hydroxylated (101) face of α-cristobalite SiO2 with 4.9 OH nm⁻² present as single silanols, band of the bend of OH bonded to Hf and Zr (mixed with the Zr-O stretch of OH bonded to Hf and Zr; the 3rd highest in wavenumber of 3 such; one mode per cell) at the reacting site after the step Zr-O-H* + HfCl4 → Zr-O-HfCl3* + HCl (earlier: ZrCl4 binds at O-H and loses Cl as HCl, then H2O replaces the grafted group's Cl with OH, releasing HCl (three times)), computational cell 1.6 nm² in area by rev-vdW-DF2 (remark: such values missed their lab check in r2SCAN+rVV10; the product may have lower forms) -> harmonic frequency 459 cm^-1